Calculated properties

When LaYSbN2 (I4mm) is calculated with r2SCAN meta-GGA, the D$_{calc}$ is 5.842 g/cm³, the average nearest-neighbour interatomic distance is 2.517 angstrom, the cell parameter a is 4.243 angstrom, the c lattice constant is 11.92 angstrom and the average N-site bond length (4 nearest neighbors) is 2.332 angstrom.

When monoclinic NaLi$_3$Be$_2$Te$_2$S$_2$ (Cm) is calculated with HSE06+BSE, the refractive index at 589 nm including excitonic effects is 2.614.

When orthorhombic InTiZnGa (Pmmm) is calculated with DFT (PBEsol), the bulk modulus K is 105 GPa.

We ran DFT (PBEsol) on monoclinic Li$_2$AgPSe$_3$S (Cm) and found that its enthalpy of formation is -0.57 eV atom⁻¹.